Within HSE06-D3(BJ)//r²SCAN+rVV10, the reaction Cl* → Cl(g) (desorption of a radical) at a surface In atom on otherwise clean InP(111)A with the 2×2 reconstruction (a neighbouring P bears nothing, 1.80 nm² cell) (remark: not checked against measurements) is found to have a desorption energy (E_des) of 2.44 eV.
The reaction C2H5* → C2H5(g) (desorption of a radical) at a surface In atom on otherwise clean InP(111)A with the 2×2 reconstruction (a neighbouring P bears nothing, 1.80 nm² cell) was studied in HSE06-D3(BJ)//r²SCAN+rVV10 (remark: not checked against measurements), where its desorption energy (E_des) equals 0.79 eV.
Within HSE06-D3(BJ)//r²SCAN+rVV10, the reaction CH3* → CH3(g) (desorption of a radical) at a surface C atom on otherwise H-covered diamond(110) (a neighbouring C bears H, 1.07 nm² cell) (remark: not checked against measurements) is found to have a desorption energy (E_des) of 2.97 eV.